First-principles data

With HSE06, we obtain for orthorhombic Zr3Sb4O12 (Ccc2) a volume of 15.4 Å³/atom.

With r2SCAN, we obtain for tetragonal ZnAu5Pd2 (P4mm) a net moment of 0.00 μB/atom.

With r2SCAN+rVV10, we obtain for a (100)-oriented surface of orthorhombic SnCu2Se2S (Cmc2_1) a surface energy of 0.35 J/m2.

Calculations on a (112)-oriented surface of tetragonal PbPt5Si (P4/mmm) with r2SCAN yield a work function of 5.02 eV.

With r2SCAN+rVV10, we obtain for tetragonal Al2ZnZr (P4/mmm) a calculated band gap of 0.00 eV.

Calculations on TlHgAs3S6 (P21/c) with G0W0 from r2SCAN (with r2SCAN's spin-orbit coupling added) yield a calculated least direct gap by G0W0 with spin-orbit coupling of 2.55 eV and a calculated excess of the least direct gap over the band gap by G0W0 with spin-orbit coupling of 0.03 eV.

Calculations on tetragonal Pd4RuTi3 (P4/mmm) with r2SCAN yield a shear modulus of 62 GPa and a Young's modulus of 169 GPa.

Calculations on orthorhombic K2AsP2 (Fmmm) with optB86b-vdW yield a calculated band gap of 0.55 eV.

With a search for surface states (r2SCAN), we obtain for Sc4C3 (I-43d) (face: (1 0 0), atoms: as cut) a calculated part of the gap that surface states fill of 0.58 eV.

Calculations on orthorhombic Co2MnY2 (Immm) with r2SCAN yield an energy of formation of -0.08 eV/atom.

With r2SCAN, we obtain for tetragonal CuTh2 (I4/mcm) a bulk modulus of 75 GPa.

Calculations on orthorhombic InDy2Si2 (Pbam) with r2SCAN yield a shear modulus of 47 GPa and a Young's modulus of 118 GPa.